We ran PBEsol on P4ReTaW2 [C2] and found that its ΔEf is -0.6 eV/atom.
When Ag2BaTe2 [P-3m1] is calculated with WC (remark: doubtful: the cell is unstable against strain in DFT), the single-crystal elastic constant C11 is 71.54 GPa, the single-crystal elastic constant C12 is 46.50 GPa, the single-crystal elastic constant C13 is 36.09 GPa, the single-crystal elastic constant C33 is 69.15 GPa and the single-crystal elastic constant C44 is -26.70 GPa.
We ran DD-r²SCANH on Cd2InLiSe2Te2 [Fmm2] and found that its calculated band gap is 2.2 eV.
We ran PET-OMAD-S (machine-learned potential) on ordered Cs1.5K0.5PtH2 [P-4m2] and found that its G_Hill is 3.29 GPa, its polycrystalline Young's modulus (Hill) is 9.16 GPa, its single-crystal elastic constant C11 is 32.00 GPa, its single-crystal elastic constant C12 is 11.53 GPa, its single-crystal elastic constant C13 is 6.69 GPa and its single-crystal elastic constant C33 is 19.28 GPa.
We ran PET-OMat-S (machine-learned potential) on ordered NaIn0.5Al0.5Se0.5S1.5 [P1] and found that its bulk modulus B is 32 GPa.
We ran HSE06 on ordered Rb0.5K0.5Cl [Fm-3m] and found that its wavenumber of the lowest-lying optical phonon at the Brillouin zone centre (negative if imaginary) is 88.52 1/cm.
When Au2C2N2OS [Pm] (biaxially strained by +1% in the (001) plane) is calculated with r²SCAN+D4, the calculated smallest direct gap is 2.458 eV.
We ran PBEsol on AgC2Na [P4/mmm] and found that its calculated smallest direct gap is 1.581 eV.